Task: estimate the r²SCAN+SOC result for a substitutional arsenic impurity at the selenium site (site 3 of 5) in Mo3 Se7 Te1 V1 in Cm (site fraction 1/28) (remark: doubtful: it includes the strain energy of another functional's geometry).
Answer: substitution energy 1.41 eV

Task: estimate the PET-MAD-S 1.6 (machine-learned potential) result for Ga substituting for Al in CaScAu4Al2 in R-3m (1 in 8).
Answer: substitution energy 0.15 eV